First-principles data

At the rev-vdW-DF2 level, a 6-layer stack of WS2 in AbA BcB CaC BcB AbA BcB stacking (sites lettered from the bottom, anions in capitals) (remark: not checked against measurements) shows a Δz between the facing atomic planes of layers 1 and 2 (bottom layer = 1) of 3.052 Å, a Δz between the facing atomic planes of layers 2 and 3 (bottom layer = 1) of 3.051 Å, a Δz between the facing atomic planes of layers 3 and 4 (bottom layer = 1) of 3.051 Å, a Δz between the facing atomic planes of layers 4 and 5 (bottom layer = 1) of 3.051 Å and a Δz between the facing atomic planes of layers 5 and 6 (bottom layer = 1) of 3.052 Å.